- bare Co(0001) slab, surface Co atom (bonded to 9 Co, and to S of the adsorbate; 0.1 Å above the adsorbate-free surface's top heavy atom; one of 2 alike) beside reacted BuSH (split into C4H9S (on Co) and H (on Co)), 1.19 nm⁻² coverage: RPBE ΔSCF on r²SCAN+rVV10 geometries (remark: its lab check passed, but had no case like this; its calibration, in a metal, may not carry over; other products may be lower; about the mean of a spin-split line) binding energy of the Co 2p3/2 photoemission line (zero at the Fermi level, calibrated using one measured line) 778.13 eV
- Si-terminated bare CoSi2(111) surface (outermost trilayer Si-Co-Si), surface Co atom (bonded to 7 Si, and to Si of the adsorbate; 0.4 Å below the adsorbate-free surface's top heavy atom) beside reacted SiMeCl3 (split into CH3Cl2Si (on Co and Si) and Cl (on Co and Si)), 0.91 nm⁻² coverage: PBEsol ΔSCF on r²SCAN+rVV10 geometries (remark: its lab check passed, but had no case like this; its calibration, in a metal, may not carry over; other products may be lower) binding energy of the Co 2p3/2 photoemission line (zero at the Fermi level, calibrated using one measured line) 778.83 eV